According to DFT-r2SCAN, a Ge dopant on a Ga site in monoclinic ordered Ga$_{0.125}$Al$_{0.875}$N (Cm) (ordered alloy) has a number of unpaired electrons per defect of charge +1 of 0.0, a number of unpaired electrons per defect of charge 0 of 1 and a number of unpaired electrons per defect of charge -1 of 0.0. At the r²SCAN+rVV10//rev-vdW-DF2 level, the reaction NH3* → NH2* + H* on Si-terminated PtSi(011) (axes b < a < c) (remark: the same calculation in rev-vdW-DF2 missed its lab check) shows an E$_{TS}$ − E$_{IS}$, with the adsorbed reactant as initial state of 0.90 eV and a TS energy vs. gas-phase reactant of -0.51 eV. At the DFT-r2SCAN level, migration of the Mo interstitial in tetragonal WSi$_{2}$ (I4/mmm) shows a magnetic moment of Mo in the lowest-energy state of 0.0 μB, a defect relaxation volume in the ground state of 27.7 Å³, a shortest Mo-Si distance in the lowest-energy state of 2.35 Å and a shortest Mo-W distance in the lowest-energy state of 2.49 Å. At the r²SCAN+rVV10 on rescaled rev-vdW-DF2 geometries level, a single ruthenium solute atom on a substitutional site 2.2 Å below the (111) surface of rhodium (remark: the same calculation in rev-vdW-DF2 missed its lab check on pure metals; the slab may have a lower magnetic state) shows a ΔE$_{sub}$ (Ru from Ru(s), Rh to Rh(s)) of -0.08 eV and an energy change on moving the impurity to this site from an equivalent site 4.3 Å below the surface of -0.11 eV. According to PBE0-D3(BJ)/SMD//B3LYP-D4, the H$_{2}$SO$_{4}$-assisted Si-O hydrolysis step in aqueous etching of SiO$_{2}$ (modeled by the Si(OH)$_{2}$F-OSiH$_{3}$ cluster) (reactants plus 3 explicit H2O, preformed etchant complex conc. 1 M, associative mechanism) (remark: this method missed its lab check) has a relative Gibbs energy of TS4 (Si-O bond breaking, 25 °C, separated reactants set to zero) of 66.5 kJ mol⁻¹ and a ΔG of the product complex vs. separated reactants (25 °C) of 25.3 kJ mol⁻¹. According to DFT-HSE06, a B dopant on a C site next to a N dopant on a C site in 4H-SiC (most stable configuration of each charge state) (remark: not checked against measurements) has a P$_{min}$ (q = 0), lowest principal value of the elastic dipole tensor P$_{ij}$ (P > 0 for expansion) of 2.5 eV, an intermediate eigenvalue of the elastic dipole tensor in charge state 0 (positive for lattice expansion) of 3.2 eV and a largest eigenvalue of the defect force-dipole tensor at charge 0 (positive when the defect expands the lattice) of 3.6 eV. According to r²SCAN ΔSCF on r²SCAN+rVV10 geometries, a C atom (in a molecule with no bond to the surface; bonded to 3 H and C; one of 4 alike) of intact adsorbed SiH3(NiPr2) on α-cristobalite SiO2(101) with 4.9 single silanols per nm² (coverage 0.61 per nm²) (remark: its lab check passed, but had no case like this) has a C 1s binding energy (referenced to the vacuum level of the adsorbate-free surface, calibrated to one measured line) of 290.29 eV. According to DFT-r2SCAN, an ordered alloy with Zn on 1 of 16 Si sites in Si (Fd$\bar{3}$m) (F$\bar{4}$3m Si$_{15}$Zn simulation cell, zero net charge) has an average lattice parameter a referred to the host unit cell of 5.448 Å and a solute-induced change in volume ΔV per atom of zinc, referenced to the pure matrix of 1.4 Å³. According to transition-state theory on r²SCAN+rVV10, the reaction Si-H + HF → Si-F + H2 of one molecule with one Si-H bond in a-SiN:H with 20 at.% H (Si$_{44}$N$_{62}$H$_{26}$ model) (for one 1.48 Å bond picked to give a low-energy transition state, where H bonded to 1 Si is displaced from a four-coordinate Si (H at 1.48 Å, N at 1.71, 1.76 and 1.79 Å)) (remark: not checked against measurements; the glass is a bond-switching model; other bonds change too; the highest of 2 saddles; a higher saddle may lie on the way; no tunnelling or back reaction) has a common logarithm of the preexponential factor A in s⁻¹ (T = 25 °C, zero-point contribution included) of 14.3, a log10 of the first-order rate constant in s⁻¹ at 400 °C for a molecule adjacent to the bond of 0.1, a lg r at 400 °C (reaction frequency r per bond in s⁻¹, gas uptake equilibrated at 1 bar) of -0.2, a common logarithm of the preexponential factor A in s⁻¹ (T = 400 °C, zero-point contribution included) of 13.6, a log10 of the first-order rate constant in s⁻¹ at 900 °C for a molecule adjacent to the bond of 5.7 and a lg r at 900 °C (reaction frequency r per bond in s⁻¹, gas uptake equilibrated at 1 bar) of 2.8. At the ωB97M-V//ωB97X-D3(BJ) level, the reaction CH$_{2}$FCN(g) + e⁻ → CH$_{2}$F⁻(g) + CN(g) (parent molecule: fluoroacetonitrile) (remark: not checked against measurements) shows a thermodynamic threshold energy at 0 K of 4.99 eV. According to rev-vdW-DF2, an ordered monolayer of the carboxylic acid C12H22O2 (R-COOH → RCOO* + ½ H2, R = undec-10-enyl) on bare Cu(111) (5.21 molecules per nm², 2 per cell) (remark: this kind of calculation missed its lab check; such tilts were far too large) has a mean tilt angle θ of the tails relative to the surface normal of 25.5 deg. At the r²SCAN+rVV10 level, Co(0001) with adsorbed SiH$_{3}$Cl and no other surface species or termination layer (coverage 1.19 per nm², reacted: split into SiH2Cl (on Co) and H (on Co), 1 Si-H bond opened) (remark: this method missed its lab check) shows a reactive chemisorption energy, gas-phase reference (negative = exothermic) of -2.38 eV.